DFT results

At the r²SCAN level, H5AsP2O10 (#2) (remark: doubtful: it includes the strain energy of another functional's geometry) shows an energy relative to the composition-weighted average of H5As3O10 and H5P3O10 in their P-1 forms of -56.14 meV per atom.
According to PBEsol+D3(BJ), H5As2PO10 (#2) (remark: doubtful: it includes the strain energy of another functional's geometry) has an energy relative to the composition-weighted average of H5As3O10 and H5P3O10 in their P-1 forms of 36.33 meV per atom.